DFT results

1. monoclinic HfO2 [P21/c, monoclinic], nitrogen interstitial defect, total spin moment of 0 μB in the +1 charge state and 1 μB in the 0 charge state, with a metastable structure in the +1 charge state: HISS (remark: a lower electronic state was found; one vibration describes it poorly; such values missed their lab check) Huang-Rhys parameter for charge state +1, from the relaxed geometry of charge state 0 49, effective mode energy in charge state +1, one-dimensional +1/0 configuration coordinate 46 meV, effective mode energy in charge state 0, one-dimensional +1/0 configuration coordinate 33 meV
2. alpha-quartz SiO2 [P3221], Sn on Si's site, net spin 0 μB at charge 0 and 1 μB at charge -1: DFT-r2SCAN (remark: the same atoms are lower as another defect; one vibration describes it poorly; such values missed their lab check) Huang-Rhys parameter for charge state 0, from the relaxed geometry of charge state -1 83, effective mode energy in charge state 0, one-dimensional 0/-1 configuration coordinate 21 meV, Huang-Rhys parameter for charge state -1, from the relaxed geometry of charge state 0 46, effective mode energy in charge state -1, one-dimensional 0/-1 configuration coordinate 26 meV, emission linewidth at 0 K for hole capture by the -1 charge state 0.62 eV
3. β-Si3N4 [P63/m], C on N's site, on the N site with 3 Si neighbours at a mean 1.73 Å, net spin 0 μB at charge +1 and 1 μB at charge 0: DFT-r2SCAN (remark: a lower electronic state was found; one vibration describes it poorly; such values missed their lab check) Huang-Rhys parameter for charge state +1, from the relaxed geometry of charge state 0 11, effective mode energy in charge state +1, one-dimensional +1/0 configuration coordinate 60 meV, Huang-Rhys parameter for charge state 0, from the relaxed geometry of charge state +1 72, effective mode energy in charge state 0, one-dimensional +1/0 configuration coordinate 45 meV, emission linewidth at 0 K for electron capture by the +1 charge state 0.89 eV